| Crystal | Space group | System | Method | Remark | Ru 3d core-level binding energy shift relative to substitutional Ru on the Si site in charge state 0 [eV] |
|---|---|---|---|---|---|
| 4H-SiC | P63mc | interstitial Ru, 4H polytype, charge +2, atom: Ru with 6 Si at 2.16 to 2.65 Å and 6 C at 2.19 to 2.22 Å, part of the defect | PBEsol ΔSCF on r2SCAN geometries | such values missed their lab check, which had only other elements | 1.51 |